First-principles data

Within SOGGA, a neutral In vacancy (site 4 of 5) in Ba2AgIn7 (P-4m2) (30-atom cell, from the pure elements) (remark: doubtful: it includes the strain energy of another functional's geometry) is found to have a defect formation energy of 0.96 eV.